diamond (C), defect pair of a native C interstitial and a native C interstitial, charge -1, spin 1/2, about C1 symmetry, nucleus: C with 3 C at 1.28 to 1.38 Å, part of the defect, 2.4 Å from the atom with the most spin by r2SCAN on HSE06 geometries => integrated spin magnetization in the atom's Voronoi volume 0.041 electrons
gaseous Ga(allyl)Me, name: (allyl)(methyl)gallium by ωB97M-V//ωB97X-D3(BJ) => gallium 4p content of the orbital containing the added electron in the relaxed negative ion 32 %, carbon 2p content of the orbital containing the added electron in the relaxed negative ion 28 %, gallium 4s content of the orbital containing the added electron in the relaxed negative ion 28 %, fraction of the relaxed anion's excess-electron orbital outside the occupied free-atom shells 5 %, r$_{rms}$ of the extra electron's orbital in the relaxed anion 2.2 Å
Mo-doped polar orthorhombic (Pca2_1) ZrO$_2$ with Mo on 6.25% of the cation sites and compensating vacancies on 3.12% of the cation sites, stress-free, one quasi-random Zr29Mo2O64 cell, uniform polarization reversal with the polar and spacer layers swapping roles by DFT (r2SCAN) (remark: not checked against measurements) => energy of the polarization-reversed state with respect to the starting state, for a fixed dopant arrangement 11.5 meV per formula unit, half the switched polarization along c 52.3 μC/cm²
a single Mo adatom on one layer of pseudomorphic Ti on Ta(110) by RPBE (remark: not checked against measurements; the added element's arrangement is assumed) => hopping diffusion barrier E$_{hop}$ along the lowest-barrier direction 0.382 eV, exchange-mechanism migration barrier of the adatom at the surface 0.822 eV